Calculations on monoclinic ordered Cd2Sb3I0.5Cl0.5 (C2) with DFT-PBE yield an electron effective mass m* of 0.26 m_0.
Calculations on RbLiTa2O6 (R32) (at 10 GPa) with GLLB-SC yield an electron effective mass m* of 0.61 m_0.
Calculations on orthorhombic tridymite (silicon(IV) oxide) (C2221) with MS2 yield an electron effective mass m* of 0.55 m_0. Experimentally, SiO2 (amorphous) has an electron mass of 0.5 m_e (film, tunnelling effective mass, thermally grown thin oxide, Fowler-Nordheim tunnelling).
With DFT-PBEsol, we obtain for tetragonal ordered Al2BiAs0.5Sb0.5 (P-42m) an electron effective mass m* of 0.03 m_0.
Calculations on monoclinic Y2HfSiO7 (Cm) with DFT-PBEsol yield an electron effective mass m* of 0.47 m_0.
Calculations on orthorhombic Ga3PAs2 (Pmm2) (+3% biaxial strain in the (100) plane) with DFT-PBEsol (remark: doubtful: the gap is so narrow that the bands may be inverted) yield an electron effective mass m* of 0.03 m_0.
Calculations on CdZn2Te3 (P3m1) (-1% uniaxial strain along [1-100]) with PBEsol+D3 yield an electron effective mass m* of 0.06 m_0.
Calculations on In3AlGa2N6 (P31m) with DFT-PBEsol yield an electron effective mass m* of 0.09 m_0.
With DFT (LDA), we obtain for In2GaAlO6 (P-6m2) (at 8 GPa) an electron effective mass m* of 0.26 m_0.
With DFT-PBEsol, we obtain for orthorhombic ordered Hf0.5Zr0.25Ti0.25O2 (Cmmm) (remark: doubtful) an electron effective mass m* of 1.23 m_0.
With DFT (LDA), we obtain for monoclinic MgZn2O3 (C2/m) (+0.8% uniaxial strain along [100]) an electron effective mass m* of 0.24 m_0.
With DFT-PBE, we obtain for orthorhombic zinc silicon nitride (+3% uniaxial strain along [010], other dimensions held) an electron effective mass m* of 0.31 m_0.
With DFT-PBE, we obtain for tetragonal ordered Zr0.5Ti0.5SnO4 (I-4) an electron effective mass m* of 0.74 m_0.
Calculations on cubic perovskite yttrium monoaluminate with TPSS yield an electron effective mass m* of 0.46 m_0.
With GLLB-SC, we obtain for cubic strontium diiodide (Fm-3m) (+3% biaxial strain in the (001) plane) (remark: doubtful) an electron effective mass m* of 0.53 m_0.
Calculations on tetragonal La3ScO4Cl4 (I4mm) with DFT-PBE yield an electron effective mass m* of 2.20 m_0.
Calculations on monoclinic NaAg4Br5 (C2/m) with DFT-PBE yield an electron effective mass m* of 0.22 m_0.
With PW91, we obtain for Ba3ZrTi2O9 (Cmmm) (-0.8% uniaxial strain along [100]) (remark: doubtful: the result may have an error that comes from the set-up or the analysis) an electron effective mass m* of 0.62 m_0.
With optB86b-vdW, we obtain for rhombohedral SnZnS2 (R3m) an electron effective mass m* of 0.43 m_0.
Calculations on monoclinic ordered W0.5Mo0.5SSe (Pm) with DFT-r2SCAN (remark: doubtful) yield an electron effective mass m* of 0.56 m_0.
Calculations on Ca2SrTi3O9 (Amm2) (-4.5% uniaxial strain along [100], other dimensions held) with DFT-PBEsol yield an electron effective mass m* of 0.62 m_0.
Calculations on ZrWO5 (Pm) with DFT-PBEsol (remark: doubtful) yield an electron effective mass m* of 0.64 m_0.
Calculations on rhombohedral CaAl2SnO6 (R32) with DFT-PBEsol yield an electron effective mass m* of 0.29 m_0.
With mBJ, we obtain for monoclinic LaAlTa2S8 (C2) an electron effective mass m* of 1.45 m_0.
With LAK, we obtain for trigonal gadolinium scandium oxide (P3m1) an electron effective mass m* of 1.05 m_0.
With DFT-PBE, we obtain for orthorhombic caustic soda an electron effective mass m* of 0.49 m_0.
Calculations on orthorhombic ZrSi2O6 (C222) (at 1.5 GPa) with DFT-PBEsol yield an electron effective mass m* of 0.60 m_0.
Calculations on cubic carbon (Ia-3) (+1.2% biaxial strain in the (110) plane) with DFT-r2SCAN yield an electron effective mass m* of 0.40 m_0. In experiments on unstrained C (diamond, Fd-3m), the electron mass is 0.386 m_e (single crystal, conductivity, time-resolved cyclotron resonance).
With PBE+D3(BJ), we obtain for orthorhombic ordered W0.25Mo0.75S2 (Imm2) (+1% biaxial strain in the (010) plane) (remark: doubtful) an electron effective mass m* of 0.62 m_0.
Calculations on ScNbO4 (Cmmm) with DFT-r2SCAN yield an electron effective mass m* of 0.89 m_0.
Calculations on tetragonal Ba2SrHf3O9 (P4/mmm) with DFT-r2SCAN yield an electron effective mass m* of 0.49 m_0.
With DFT-r2SCAN, we obtain for monoclinic InAl5N6 (Cm) an electron effective mass m* of 0.30 m_0.